DFT results

Within r2SCAN meta-GGA, ErPN2 [P21/m] is found to have an energy offset between the first and second valence bands of 2.17 eV.
Within r2SCAN meta-GGA, Sr4AuGa3 [Pmm2] is found to have an average Bader volume per Sr atom of 23.3 Å3, an average Bader volume per Au atom of 40.8 Å3 and an average Bader volume per Ga atom of 37.5 Å3.
Within r2SCAN meta-GGA, Zn11Nd [I41/amd] is found to have a bare Drude plasma energy of 3.91 eV, a smallest eigenvalue of the unscreened plasma frequency tensor of 3.71 eV, a lowest plasmon frequency of 12.63 eV, an αs (opaque sample) of 34 %, a light transmittance τv of a 10 nm layer of 8 % and a hyperbolic spectral bandwidth Δ(ħω) of 0.00 eV.
Zn5AuCu6 [Immm] was studied in r2SCAN meta-GGA, where its reflectance dip wavelength equals 480 nm and its reflectivity at the dip wavelength equals 45 %.
Within r2SCAN+rVV10 shifted to the HSE06 gap, SbOF [Pnma] is found to have a threshold energy for direct absorption of 1 per micrometer of 4.32 eV, a theoretical excess of the optical onset over the energy gap of 0.26 eV, a threshold energy for direct absorption of 10 per micrometer of 5.27 eV, an α_dir(589 nm) of 0.00 per μm and an ideal solar cell efficiency for a 0.5 μm thick absorber with direct absorption only of 0.0 %.
Sc4AuZnGa2 [R-3m] was studied in r2SCAN meta-GGA, where its Sc 3d PDOS at EF (states/eV/Sc atom) equals 0.90, its Au 5d PDOS at EF (states/eV/Au atom) equals 0.15, its Zn 3d PDOS at EF (states/eV/Zn atom) equals 0.010, its Ga 4s PDOS at EF (states/eV/Ga atom) equals 0.030 and its Ga 4p PDOS at EF (states/eV/Ga atom) equals 0.12.
In2Fe2O7 [Fd-3m] was studied in r2SCAN+U, where its electron occupation of the 3d subshell per iron atom equals 5.5, its DOS-weighted average of E − EF over occupied Fe 3d states equals -6.31 eV, its electron occupation of the 5s subshell per indium atom equals 0.5, its DOS-weighted average of E − EF over occupied In 5s states equals -5.91 eV, its electron occupation of the 5p subshell per indium atom equals 0.7 and its DOS-weighted average of E − EF over occupied In 5p states equals -4.26 eV.
Within r2SCAN meta-GGA, Sn4GaAg3Sr2 [P-4m2] is found to have a CIELAB lightness L* of 79, a CIELAB red-green coordinate a* of -1, a CIELAB b* of 4 and a chroma (C*ab) of 4.